[RPBE ΔSCF on r2SCAN+rVV10 geometries] uncovered (110) face of tungsten, surface W atom (bonded to H and 10 W, and to C of the adsorbate; level with the adsorbate-free surface's top heavy atom; one of 2 alike) beside the adsorbed product of the step NMe2* → MeN=CH2* + H* (earlier: NMe2 is adsorbed alone), surface coverage 0.88 nm⁻² (remark: its lab check passed, but had no case like this; the product may have lower forms): core-level W 4f7/2 binding energy (from the Fermi level, calibrated to one measured line) = 31.27 eV, core-level W 4f7/2 binding-energy shift (relative to the substrate's own line) = -0.12 eV